Relaxed structures from a DFT study of a neutral Sc atom on Ga's site in clean GaN(000-1)-2×2 with Ga adatoms

They can include metastable forms and reference structures, such as a clean host or a free molecule. Learned potentials proposed many of the starting structures, and made any amorphous part.

A slab (Ga62H18N63Sc), relaxed in r2SCAN+rVV10 with the first 45 atoms held:
144
Lattice="11.0051 0 0 -5.5026 9.5307 0 0 0 27.5" pbc="T T F"
H 3.243 0.852 6
H 8.646 2.382 6
H -0.883 3.12 6
H -2.26 4.028 6
H 3.143 5.559 6
H 4.619 6.297 6
H 3.243 7.205 6
H -2.359 8.736 6
H -0.883 9.474 6
N 3.668 0 6.337
N -1.834 3.177 6.337
N 3.668 6.354 6.337
H 9.171 0 6.707
H 0.917 1.588 6.707
H 6.42 1.588 6.707
H 3.668 3.177 6.707
H 0.917 4.765 6.707
H 6.42 4.765 6.707
H -1.834 6.354 6.707
H -4.585 7.942 6.707
H 0.917 7.942 6.707
Ga 3.668 0 8.277
Ga 9.171 0 8.277
Ga 0.917 1.588 8.277
Ga 6.42 1.588 8.277
Ga -1.834 3.177 8.277
Ga 3.668 3.177 8.277
Ga 0.917 4.765 8.277
Ga 6.42 4.765 8.277
Ga -1.834 6.354 8.277
Ga 3.668 6.354 8.277
Ga -4.585 7.942 8.277
Ga 0.917 7.942 8.277
N 1.834 0 8.915
N 7.337 0 8.915
N -0.917 1.588 8.915
N 4.586 1.588 8.915
N 1.834 3.177 8.915
N 7.337 3.177 8.915
N -0.917 4.765 8.915
N 4.585 4.765 8.915
N -3.668 6.354 8.915
N 1.834 6.354 8.915
N -0.917 7.942 8.915
N 4.585 7.942 8.915
Ga 7.337 0.001 10.849
Ga 1.835 3.178 10.849
Ga -3.668 6.355 10.849
Ga 4.584 1.587 10.868
Ga 10.085 1.591 10.861
Ga 7.34 3.176 10.861
Ga -0.918 4.763 10.868
Ga 4.582 4.768 10.861
Ga 1.838 6.352 10.861
Ga -0.92 7.945 10.861
Ga 4.584 7.939 10.868
Ga -3.665 9.529 10.861
N 9.17 0.002 11.507
N 0.917 1.588 11.497
N 6.422 1.589 11.507
N 3.667 3.18 11.509
N 9.17 3.174 11.513
N 0.921 4.766 11.509
N 6.418 4.764 11.497
N -1.834 6.356 11.507
N 3.666 6.35 11.514
N -4.583 7.943 11.507
N 0.917 7.941 11.497
N -1.836 9.528 11.513
Ga 0.918 1.589 13.435
Ga 6.419 4.765 13.435
Ga 0.918 7.941 13.435
Ga 9.168 0.004 13.451
Ga 6.425 1.589 13.451
Ga 3.664 3.184 13.454
Ga 9.169 3.172 13.457
Ga 0.926 4.765 13.454
Ga 3.664 6.346 13.459
Ga -1.836 6.359 13.451
Ga -4.58 7.941 13.451
Ga -1.838 9.527 13.457
N 1.827 0.009 14.103
N -0.905 1.587 14.103
N 4.584 1.592 14.064
N 1.828 3.166 14.11
N 7.331 3.187 14.103
N -0.914 4.766 14.064
N 4.598 4.765 14.112
N 7.332 6.343 14.102
N 1.828 6.364 14.112
N -0.905 7.943 14.103
N 4.584 7.94 14.064
N 1.828 9.521 14.102
Ga 4.581 1.598 15.988
Ga -0.907 4.766 15.988
Ga 4.581 7.934 15.988
Ga 1.818 0.019 16.054
Ga -0.892 1.584 16.054
Ga 1.822 3.155 16.065
Ga 7.328 3.2 16.054
Ga 4.61 4.765 16.066
Ga 7.328 6.331 16.053
Ga 1.822 6.375 16.066
Ga -0.892 7.946 16.054
Ga 1.819 9.511 16.053
N 3.668 0.005 16.62
N 6.416 1.592 16.62
N -1.829 3.179 16.62
N 3.666 3.18 16.644
N 0.921 4.765 16.644
N -1.829 6.352 16.62
N 3.666 6.35 16.644
N 6.416 7.938 16.62
N 3.667 9.525 16.62
N 0.914 1.583 16.84
N 6.427 4.766 16.84
N 0.914 7.948 16.84
Ga 3.728 0.113 18.539
Ga 6.292 1.593 18.539
Ga -1.766 3.285 18.539
Ga -1.766 6.246 18.539
Ga 6.292 7.937 18.539
Ga 3.728 9.417 18.539
Ga 3.715 3.096 18.57
Ga 0.824 4.765 18.57
Ga 3.715 6.435 18.57
Ga 0.921 1.596 18.905
Ga 6.411 4.765 18.905
Ga 0.921 7.935 18.905
N 4.58 1.598 19.242
N -0.906 4.765 19.242
N 4.58 7.932 19.242
N 7.392 0.103 19.297
N 9.971 1.585 19.297
N 7.398 3.077 19.297
N -3.607 6.453 19.297
N -1.034 7.946 19.297
N -3.613 9.427 19.297
N 1.88 3.256 19.373
N 4.494 4.765 19.373
N 1.88 6.274 19.373
Ga 8.254 1.588 20.231
Ga -2.751 7.942 20.231
Sc 2.751 4.765 20.427

A slab (Ga62H18N63Sc), relaxed in r2SCAN+rVV10 with the first 45 atoms held:
144
Lattice="11.0051 0 0 -5.5026 9.5307 0 0 0 27.5" pbc="T T F"
H 3.243 0.852 6
H 8.646 2.382 6
H -0.883 3.12 6
H -2.26 4.028 6
H 3.143 5.559 6
H 4.619 6.297 6
H 3.243 7.205 6
H -2.359 8.736 6
H -0.883 9.474 6
N 3.668 0 6.337
N -1.834 3.177 6.337
N 3.668 6.354 6.337
H 9.171 0 6.707
H 0.917 1.588 6.707
H 6.42 1.588 6.707
H 3.668 3.177 6.707
H 0.917 4.765 6.707
H 6.42 4.765 6.707
H -1.834 6.354 6.707
H -4.585 7.942 6.707
H 0.917 7.942 6.707
Ga 3.668 0 8.277
Ga 9.171 0 8.277
Ga 0.917 1.588 8.277
Ga 6.42 1.588 8.277
Ga -1.834 3.177 8.277
Ga 3.668 3.177 8.277
Ga 0.917 4.765 8.277
Ga 6.42 4.765 8.277
Ga -1.834 6.354 8.277
Ga 3.668 6.354 8.277
Ga -4.585 7.942 8.277
Ga 0.917 7.942 8.277
N 1.834 0 8.915
N 7.337 0 8.915
N -0.917 1.588 8.915
N 4.586 1.588 8.915
N 1.834 3.177 8.915
N 7.337 3.177 8.915
N -0.917 4.765 8.915
N 4.585 4.765 8.915
N -3.668 6.354 8.915
N 1.834 6.354 8.915
N -0.917 7.942 8.915
N 4.585 7.942 8.915
Ga 7.337 0.002 10.849
Ga 1.835 3.178 10.849
Ga -3.667 6.355 10.849
Ga 1.837 -0.001 10.861
Ga -0.919 1.591 10.861
Ga 4.584 1.586 10.867
Ga 7.339 3.175 10.861
Ga -0.919 4.763 10.867
Ga 4.582 4.768 10.861
Ga 1.838 6.353 10.861
Ga -0.92 7.944 10.861
Ga 4.584 7.94 10.867
N 9.17 0.003 11.506
N 0.917 1.588 11.498
N 6.422 1.589 11.51
N 3.668 3.18 11.506
N 9.169 3.174 11.512
N 0.92 4.767 11.506
N 6.419 4.764 11.497
N -1.834 6.356 11.51
N 3.667 6.352 11.516
N -4.583 7.943 11.506
N 0.917 7.941 11.497
N -1.836 9.528 11.512
Ga 9.168 0.006 13.45
Ga 0.917 1.588 13.437
Ga 3.665 3.183 13.45
Ga 0.924 4.765 13.45
Ga 6.42 4.765 13.434
Ga -4.579 7.942 13.45
Ga 0.917 7.942 13.434
Ga 6.423 1.589 13.457
Ga 9.168 3.171 13.455
Ga -1.836 6.357 13.457
Ga 3.666 6.35 13.462
Ga -1.838 9.525 13.455
N 1.829 0.008 14.103
N -0.908 1.588 14.103
N 4.581 1.589 14.067
N 1.83 3.169 14.102
N 7.331 3.188 14.105
N -0.914 4.761 14.067
N 4.598 4.764 14.105
N 7.33 6.344 14.104
N 1.826 6.364 14.105
N -0.905 7.943 14.105
N 4.588 7.947 14.067
N 1.829 9.519 14.104
Ga 4.57 1.589 15.993
Ga -0.909 4.752 15.993
Ga 4.593 7.956 15.992
Ga 1.82 0.023 16.055
Ga -0.89 1.588 16.055
Ga 1.821 3.154 16.054
Ga 7.325 3.201 16.057
Ga 4.612 4.763 16.057
Ga 7.322 6.332 16.056
Ga 1.819 6.376 16.057
Ga -0.891 7.944 16.057
Ga 1.823 9.507 16.056
N 9.169 0.005 16.642
N 6.41 1.588 16.606
N 3.665 3.181 16.642
N 9.169 3.172 16.641
N 0.923 4.764 16.642
N -1.83 6.346 16.606
N 3.673 6.362 16.606
N -4.58 7.943 16.642
N -1.838 9.527 16.641
N 0.917 1.589 16.835
N 6.42 4.766 16.845
N 0.917 7.942 16.845
Ga 6.266 1.588 18.513
Ga -1.758 6.221 18.513
Ga 3.745 6.487 18.513
Ga 3.732 0.074 18.572
Ga 3.732 3.103 18.572
Ga -1.802 3.269 18.572
Ga 0.821 4.784 18.572
Ga 6.323 7.924 18.572
Ga 3.7 9.438 18.572
Ga 6.42 4.765 18.927
Ga 0.917 7.942 18.927
Sc 0.917 1.589 19.037
N 4.566 1.588 19.235
N -0.907 4.748 19.235
N 4.595 7.959 19.236
N 7.349 0.098 19.301
N 7.349 3.079 19.301
N 4.495 4.803 19.301
N 1.913 6.294 19.301
N -3.59 6.413 19.301
N -1.008 7.904 19.301
N 9.862 1.588 19.427
N 1.947 3.373 19.427
N -3.555 9.335 19.427
Ga 8.137 1.588 20.261
Ga 2.81 4.867 20.261
Ga -2.693 7.841 20.261

A slab (Ga62H18N63Sc), relaxed in r2SCAN+rVV10 with the first 45 atoms held:
144
Lattice="11.0051 0 0 -5.5026 9.5307 0 0 0 27.5" pbc="T T F"
H 3.243 0.852 6
H 8.646 2.382 6
H -0.883 3.12 6
H -2.26 4.028 6
H 3.143 5.559 6
H 4.619 6.297 6
H 3.243 7.205 6
H -2.359 8.736 6
H -0.883 9.474 6
N 3.668 0 6.337
N -1.834 3.177 6.337
N 3.668 6.354 6.337
H 9.171 0 6.707
H 0.917 1.588 6.707
H 6.42 1.588 6.707
H 3.668 3.177 6.707
H 0.917 4.765 6.707
H 6.42 4.765 6.707
H -1.834 6.354 6.707
H -4.585 7.942 6.707
H 0.917 7.942 6.707
Ga 3.668 0 8.277
Ga 9.171 0 8.277
Ga 0.917 1.588 8.277
Ga 6.42 1.588 8.277
Ga -1.834 3.177 8.277
Ga 3.668 3.177 8.277
Ga 0.917 4.765 8.277
Ga 6.42 4.765 8.277
Ga -1.834 6.354 8.277
Ga 3.668 6.354 8.277
Ga -4.585 7.942 8.277
Ga 0.917 7.942 8.277
N 1.834 0 8.915
N 7.337 0 8.915
N -0.917 1.588 8.915
N 4.586 1.588 8.915
N 1.834 3.177 8.915
N 7.337 3.177 8.915
N -0.917 4.765 8.915
N 4.585 4.765 8.915
N -3.668 6.354 8.915
N 1.834 6.354 8.915
N -0.917 7.942 8.915
N 4.585 7.942 8.915
Ga 7.339 0.001 10.848
Ga 1.836 3.179 10.85
Ga -3.668 6.356 10.848
Ga 4.584 1.587 10.87
Ga 10.085 1.591 10.86
Ga 7.341 3.176 10.86
Ga -0.919 4.763 10.868
Ga 4.581 4.767 10.862
Ga 1.837 6.353 10.859
Ga -0.92 7.943 10.86
Ga 4.584 7.94 10.868
Ga -3.666 9.529 10.86
N 9.171 0.003 11.509
N 0.916 1.587 11.495
N 6.425 1.59 11.504
N 3.667 3.18 11.511
N 9.17 3.174 11.516
N 0.919 4.768 11.508
N 6.42 4.765 11.495
N -1.836 6.356 11.509
N 3.665 6.352 11.513
N -4.583 7.943 11.51
N 0.917 7.941 11.497
N -1.837 9.526 11.509
Ga 0.916 1.589 13.431
Ga 6.43 1.588 13.447
Ga 6.42 4.767 13.431
Ga 0.919 7.939 13.434
Ga 9.171 0.006 13.455
Ga 3.665 3.183 13.461
Ga 9.167 3.172 13.461
Ga 0.922 4.768 13.452
Ga -1.839 6.357 13.455
Ga 3.663 6.35 13.458
Ga -4.58 7.943 13.456
Ga -1.839 9.521 13.452
N 4.591 1.58 14.043
N 1.826 0.014 14.109
N -0.903 1.589 14.11
N 1.82 3.168 14.099
N 7.328 3.19 14.109
N -0.916 4.766 14.066
N 4.601 4.772 14.1
N 7.329 6.343 14.109
N 1.828 6.364 14.118
N -0.903 7.939 14.102
N 4.585 7.942 14.066
N 1.83 9.518 14.101
Ga 4.59 1.581 15.964
Ga -0.915 4.765 15.991
Ga 4.585 7.941 15.991
Ga 1.818 0.028 16.063
Ga -0.887 1.593 16.064
Ga 1.821 3.158 16.052
Ga 7.32 3.205 16.063
Ga 4.609 4.767 16.053
Ga 7.317 6.33 16.063
Ga 1.821 6.375 16.076
Ga -0.889 7.936 16.052
Ga 1.825 9.504 16.05
N 9.174 0.002 16.619
N 6.424 1.584 16.613
N -1.837 3.18 16.626
N 3.677 3.162 16.558
N 0.914 4.765 16.646
N -1.838 6.352 16.619
N 3.67 6.356 16.646
N -4.587 7.946 16.626
N -1.833 9.525 16.612
N 0.921 1.596 16.876
N 6.411 4.766 16.876
N 0.914 7.947 16.861
Ga 3.741 0.06 18.529
Ga 6.331 1.556 18.529
Ga -1.789 3.289 18.547
Ga -1.794 6.252 18.538
Ga 6.3 7.959 18.547
Ga 3.736 9.445 18.538
Sc 3.73 3.069 18.614
Ga 0.763 4.781 18.574
Ga 3.731 6.495 18.574
Ga 0.896 1.604 18.986
Ga 6.416 4.791 18.985
Ga 0.907 7.96 18.951
N -0.955 4.776 19.245
N 4.595 7.98 19.245
N 7.423 0.096 19.313
N 4.649 1.478 19.259
N 9.956 1.603 19.317
N 7.381 3.074 19.316
N 1.876 6.281 19.315
N -3.615 6.475 19.318
N -1.043 7.915 19.313
N -3.601 9.44 19.316
N 1.804 3.327 19.428
N 4.47 4.866 19.428
Ga 8.248 1.592 20.263
Ga 2.71 4.837 20.296
Ga -2.752 7.949 20.263

A slab (Ga62H18N63Sc), relaxed in r2SCAN+rVV10 with the first 45 atoms held:
144
Lattice="11.0051 0 0 -5.5026 9.5307 0 0 0 27.5" pbc="T T F"
H 3.243 0.852 6
H 8.646 2.382 6
H -0.883 3.12 6
H -2.26 4.028 6
H 3.143 5.559 6
H 4.619 6.297 6
H 3.243 7.205 6
H -2.359 8.736 6
H -0.883 9.474 6
N 3.668 0 6.337
N -1.834 3.177 6.337
N 3.668 6.354 6.337
H 9.171 0 6.707
H 0.917 1.588 6.707
H 6.42 1.588 6.707
H 3.668 3.177 6.707
H 0.917 4.765 6.707
H 6.42 4.765 6.707
H -1.834 6.354 6.707
H -4.585 7.942 6.707
H 0.917 7.942 6.707
Ga 3.668 0 8.277
Ga 9.171 0 8.277
Ga 0.917 1.588 8.277
Ga 6.42 1.588 8.277
Ga -1.834 3.177 8.277
Ga 3.668 3.177 8.277
Ga 0.917 4.765 8.277
Ga 6.42 4.765 8.277
Ga -1.834 6.354 8.277
Ga 3.668 6.354 8.277
Ga -4.585 7.942 8.277
Ga 0.917 7.942 8.277
N 1.834 0 8.915
N 7.337 0 8.915
N -0.917 1.588 8.915
N 4.586 1.588 8.915
N 1.834 3.177 8.915
N 7.337 3.177 8.915
N -0.917 4.765 8.915
N 4.585 4.765 8.915
N -3.668 6.354 8.915
N 1.834 6.354 8.915
N -0.917 7.942 8.915
N 4.585 7.942 8.915
Ga 7.338 0.001 10.849
Ga -3.668 6.355 10.849
Ga 4.586 1.584 10.867
Ga 10.083 1.589 10.859
Ga 1.835 3.179 10.853
Ga 7.341 3.175 10.861
Ga -0.921 4.764 10.867
Ga 4.585 4.769 10.859
Ga 1.838 6.355 10.859
Ga -0.921 7.945 10.861
Ga 4.584 7.939 10.869
Ga -3.665 9.527 10.859
N 9.17 0.002 11.511
N 0.913 1.582 11.489
N 6.424 1.589 11.509
N 3.675 3.18 11.498
N 9.17 3.173 11.518
N 0.916 4.772 11.498
N 6.421 4.764 11.498
N -1.836 6.358 11.509
N 3.666 6.35 11.516
N -4.583 7.942 11.511
N 0.915 7.943 11.498
N -1.837 9.528 11.518
Ga 0.914 1.584 13.424
Ga 3.672 3.184 13.442
Ga 0.921 4.772 13.442
Ga 6.423 4.764 13.435
Ga 0.914 7.944 13.435
Ga 9.167 0.003 13.457
Ga 6.429 1.588 13.453
Ga 9.168 3.169 13.464
Ga 3.665 6.347 13.462
Ga -1.839 6.361 13.454
Ga -4.581 7.94 13.457
Ga -1.84 9.524 13.464
N 1.83 3.17 14.046
N 1.824 0.01 14.12
N -0.904 1.584 14.12
N 4.588 1.587 14.064
N 7.33 3.187 14.115
N -0.92 4.767 14.064
N 4.603 4.766 14.111
N 7.33 6.342 14.108
N 1.826 6.37 14.111
N -0.905 7.942 14.115
N 4.585 7.941 14.07
N 1.827 9.519 14.108
Ga 4.615 1.574 15.988
Ga -0.945 4.783 15.988
Ga 4.58 7.933 15.996
Ga 10.088 1.557 16.08
Sc 1.807 3.13 16.122
Ga 7.326 3.196 16.071
Ga 4.643 4.773 16.067
Ga 7.32 6.323 16.062
Ga 1.812 6.408 16.067
Ga -0.895 7.942 16.071
Ga -3.695 9.515 16.08
Ga 1.816 9.501 16.062
N 3.663 0.003 16.635
N 6.436 1.578 16.633
N -1.828 3.174 16.635
N 3.664 6.345 16.631
N -1.851 6.363 16.633
N 6.408 7.912 16.637
N 3.648 9.506 16.637
N 3.778 3.172 16.654
N 0.858 4.858 16.654
N 0.846 1.465 16.942
N 6.44 4.766 16.872
N 0.907 7.96 16.872
Ga 3.722 0.095 18.562
Ga 6.298 1.573 18.551
Ga 3.767 3.06 18.566
Ga -1.778 3.271 18.562
Ga 0.767 4.792 18.566
Ga -1.787 6.24 18.551
Ga 3.725 6.452 18.554
Ga 6.296 7.931 18.56
Ga 3.721 9.418 18.56
Ga 0.893 1.547 18.979
Ga 6.422 4.758 18.961
Ga 0.91 7.941 18.961
N 4.581 7.935 19.245
N 7.391 0.093 19.329
N 4.592 1.566 19.264
N 9.95 1.578 19.347
N 7.388 3.062 19.32
N 1.887 3.269 19.264
N -0.94 4.759 19.264
N 4.466 4.761 19.33
N 1.89 6.248 19.33
N -3.614 6.447 19.328
N -1.042 7.929 19.32
N -3.608 9.406 19.347
Ga 2.741 4.748 20.244
Ga 8.235 1.58 20.271
Ga -2.749 7.922 20.271

A slab (Ga62H18N63Sc), relaxed in r2SCAN+rVV10 with the first 45 atoms held:
144
Lattice="11.0051 0 0 -5.5026 9.5307 0 0 0 27.5" pbc="T T F"
H 3.243 0.852 6
H 8.646 2.382 6
H -0.883 3.12 6
H -2.26 4.028 6
H 3.143 5.559 6
H 4.619 6.297 6
H 3.243 7.205 6
H -2.359 8.736 6
H -0.883 9.474 6
N 3.668 0 6.337
N -1.834 3.177 6.337
N 3.668 6.354 6.337
H 9.171 0 6.707
H 0.917 1.588 6.707
H 6.42 1.588 6.707
H 3.668 3.177 6.707
H 0.917 4.765 6.707
H 6.42 4.765 6.707
H -1.834 6.354 6.707
H -4.585 7.942 6.707
H 0.917 7.942 6.707
Ga 3.668 0 8.277
Ga 9.171 0 8.277
Ga 0.917 1.588 8.277
Ga 6.42 1.588 8.277
Ga -1.834 3.177 8.277
Ga 3.668 3.177 8.277
Ga 0.917 4.765 8.277
Ga 6.42 4.765 8.277
Ga -1.834 6.354 8.277
Ga 3.668 6.354 8.277
Ga -4.585 7.942 8.277
Ga 0.917 7.942 8.277
N 1.834 0 8.915
N 7.337 0 8.915
N -0.917 1.588 8.915
N 4.586 1.588 8.915
N 1.834 3.177 8.915
N 7.337 3.177 8.915
N -0.917 4.765 8.915
N 4.585 4.765 8.915
N -3.668 6.354 8.915
N 1.834 6.354 8.915
N -0.917 7.942 8.915
N 4.585 7.942 8.915
Ga 7.338 0.002 10.849
Ga 1.835 3.179 10.849
Ga -3.668 6.354 10.847
Ga -0.919 1.591 10.859
Ga 4.584 1.586 10.875
Ga 7.341 3.175 10.861
Ga -0.918 4.763 10.867
Ga 4.582 4.768 10.861
Ga 1.837 6.354 10.859
Ga -0.921 7.944 10.86
Ga 4.584 7.94 10.867
Ga -3.665 9.529 10.861
N 9.172 0.003 11.507
N 0.917 1.588 11.497
N 6.427 1.589 11.508
N 3.665 3.184 11.508
N 9.171 3.174 11.512
N 0.92 4.768 11.507
N 6.419 4.764 11.497
N -1.836 6.355 11.507
N 3.665 6.352 11.512
N -4.583 7.941 11.507
N 0.916 7.941 11.497
N -1.838 9.524 11.514
Ga 9.171 0.006 13.45
Ga 0.915 1.588 13.435
Ga 0.923 4.769 13.45
Ga 6.421 4.767 13.435
Ga -1.84 6.357 13.45
Ga -4.58 7.939 13.45
Ga 0.918 7.941 13.435
Ga 6.425 1.589 13.456
Ga 3.666 3.182 13.456
Ga 9.171 3.17 13.455
Ga 3.663 6.351 13.455
Ga -1.837 9.526 13.462
N 4.586 1.589 14.045
N 1.82 0.008 14.107
N -0.905 1.588 14.114
N 1.821 3.168 14.105
N 7.336 3.193 14.107
N -0.917 4.766 14.06
N 4.6 4.773 14.107
N 7.331 6.343 14.112
N 1.828 6.364 14.114
N -0.903 7.934 14.107
N 4.586 7.943 14.06
N 1.834 9.515 14.105
Ga -0.917 4.766 15.983
Ga 4.586 7.942 15.983
Ga -0.887 1.588 16.069
Sc 4.586 1.589 16.119
Ga 1.785 3.181 16.057
Ga 7.364 3.217 16.059
Ga 4.606 4.809 16.059
Ga 7.322 6.328 16.068
Ga 1.819 6.38 16.069
Ga -0.896 7.898 16.059
Ga -3.717 9.527 16.059
Ga 1.862 9.491 16.058
N 6.571 1.588 16.648
N -1.805 3.186 16.636
N 3.592 3.308 16.648
N 0.894 4.786 16.637
N -1.841 6.323 16.637
N 3.662 6.384 16.636
N 6.397 7.921 16.637
N -1.91 9.399 16.647
N 3.698 9.521 16.637
N 0.924 1.589 16.868
N 6.417 4.76 16.868
N 0.914 7.948 16.868
Ga 3.696 0.048 18.543
Ga 6.364 1.588 18.543
Ga 3.696 3.129 18.543
Ga -1.766 3.284 18.557
Ga 0.791 4.77 18.557
Ga -1.776 6.241 18.557
Ga 3.727 6.466 18.557
Ga 6.293 7.937 18.557
Ga 3.736 9.424 18.557
Ga 0.921 1.588 18.961
N 4.585 1.588 19.019
Ga 6.418 4.762 18.961
Ga 0.915 7.945 18.961
N 7.407 0.101 19.345
N 9.975 1.588 19.322
N 7.407 3.076 19.345
N 1.887 3.288 19.345
N -0.917 4.765 19.262
N 4.463 4.775 19.345
N 1.891 6.256 19.322
N -3.612 6.452 19.322
N -1.04 7.932 19.345
N 4.585 7.942 19.262
N -3.616 9.419 19.345
Ga 8.276 1.588 20.282
Ga 2.74 4.785 20.282
Ga -2.763 7.923 20.282

A slab (Ga62H18N63Sc), relaxed in r2SCAN+rVV10 with the first 45 atoms held:
144
Lattice="11.0051 0 0 -5.5026 9.5307 0 0 0 27.5" pbc="T T F"
H 3.243 0.852 6
H 8.646 2.382 6
H -0.883 3.12 6
H -2.26 4.028 6
H 3.143 5.559 6
H 4.619 6.297 6
H 3.243 7.205 6
H -2.359 8.736 6
H -0.883 9.474 6
N 3.668 0 6.337
N -1.834 3.177 6.337
N 3.668 6.354 6.337
H 9.171 0 6.707
H 0.917 1.588 6.707
H 6.42 1.588 6.707
H 3.668 3.177 6.707
H 0.917 4.765 6.707
H 6.42 4.765 6.707
H -1.834 6.354 6.707
H -4.585 7.942 6.707
H 0.917 7.942 6.707
Ga 3.668 0 8.277
Ga 9.171 0 8.277
Ga 0.917 1.588 8.277
Ga 6.42 1.588 8.277
Ga -1.834 3.177 8.277
Ga 3.668 3.177 8.277
Ga 0.917 4.765 8.277
Ga 6.42 4.765 8.277
Ga -1.834 6.354 8.277
Ga 3.668 6.354 8.277
Ga -4.585 7.942 8.277
Ga 0.917 7.942 8.277
N 1.834 0 8.915
N 7.337 0 8.915
N -0.917 1.588 8.915
N 4.586 1.588 8.915
N 1.834 3.177 8.915
N 7.337 3.177 8.915
N -0.917 4.765 8.915
N 4.585 4.765 8.915
N -3.668 6.354 8.915
N 1.834 6.354 8.915
N -0.917 7.942 8.915
N 4.585 7.942 8.915
Ga 1.839 3.186 10.841
Ga 7.335 0.001 10.85
Ga 4.584 1.586 10.873
Ga 10.075 1.59 10.853
Ga 7.338 3.175 10.862
Ga -0.918 4.762 10.873
Ga 4.583 4.77 10.862
Ga -3.666 6.353 10.85
Ga 1.839 6.354 10.862
Ga -0.919 7.942 10.862
Ga 4.584 7.94 10.873
Ga -3.66 9.521 10.853
N 0.916 1.586 11.425
N 9.166 0.001 11.517
N 6.422 1.589 11.516
N 3.671 3.182 11.517
N 9.165 3.175 11.522
N 0.92 4.77 11.517
N 6.419 4.764 11.5
N -1.835 6.356 11.516
N 3.667 6.351 11.522
N -4.582 7.939 11.517
N 0.916 7.941 11.5
N -1.833 9.525 11.522
Ga 6.42 4.765 13.44
Ga 0.917 7.942 13.44
Sc 0.917 1.589 13.473
Ga 6.422 1.589 13.465
Ga 3.69 3.206 13.467
Ga 9.136 3.181 13.472
Ga 0.931 4.798 13.467
Ga -1.835 6.356 13.465
Ga 3.667 6.352 13.47
Ga 6.434 7.91 13.467
Ga -1.813 9.502 13.472
Ga 3.633 9.527 13.467
N 4.581 1.589 14.074
N 7.307 3.193 14.123
N -0.914 4.761 14.074
N 4.614 4.782 14.124
N 7.337 6.321 14.122
N 1.834 6.387 14.124
N -0.889 7.925 14.123
N 4.588 7.947 14.074
N 1.806 9.515 14.122
N 9.989 1.588 14.156
N 1.884 3.263 14.155
N -3.619 9.445 14.156
Ga 4.586 1.589 16.001
Ga -0.917 4.766 16.001
Ga 4.585 7.942 16.001
Ga 10.086 1.588 16.095
Ga 1.836 3.179 16.094
Ga 7.318 3.202 16.078
Ga 4.617 4.768 16.078
Ga 7.324 6.326 16.077
Ga 1.821 6.382 16.078
Ga -0.886 7.939 16.078
Ga -3.667 9.529 16.095
Ga 1.816 9.505 16.077
N 6.419 1.588 16.641
N -1.834 6.353 16.641
N 3.669 6.355 16.641
N 3.682 0 16.65
N -1.841 3.189 16.65
N 3.682 3.177 16.651
N 0.91 4.777 16.651
N 6.413 7.931 16.65
N 3.662 9.519 16.65
N 0.917 1.589 16.854
N 6.42 4.766 16.882
N 0.917 7.943 16.882
Ga 3.736 0.106 18.569
Ga 6.3 1.588 18.562
Ga 3.736 3.071 18.569
Ga -1.776 3.289 18.569
Ga 0.792 4.771 18.569
Ga -1.774 6.25 18.562
Ga 3.728 6.458 18.562
Ga 6.294 7.936 18.569
Ga 3.726 9.419 18.569
Ga 0.917 1.589 18.961
Ga 6.42 4.765 18.97
Ga 0.917 7.942 18.97
N 7.396 0.104 19.334
N 4.59 1.588 19.263
N 9.968 1.588 19.324
N 7.396 3.073 19.333
N 1.894 3.281 19.324
N -0.919 4.769 19.263
N 4.466 4.766 19.333
N 1.895 6.251 19.333
N -3.608 6.457 19.334
N -1.037 7.942 19.333
N 4.583 7.938 19.263
N -3.608 9.427 19.324
Ga 8.254 1.588 20.27
Ga 2.751 4.765 20.27
Ga -2.751 7.943 20.27
